Computed values

A sheet of tolbachite (CuCl2) (space group C2/m) (1 layer) was studied in PBE+D4, where its largest spin moment on one atom equals 0.527 μB.
Within r2SCAN meta-GGA, wolframite-type MnMoO4 (remark: not the ground state) is found to have a largest spin moment on one atom of 4.297 μB.
Within DFT-LDA, monoclinic Cd2 Cu1 Ge2 O8 Zn1 (space group Pm) is found to have a largest spin moment on one atom of 0.572 μB.
Within r2SCAN meta-GGA, the (1 1 0) surface of cubic Ni1 Si1 V1 (space group F-43m) (film 3.9 angstroms in thickness) is found to have a largest spin moment on one atom of 1.266 μB.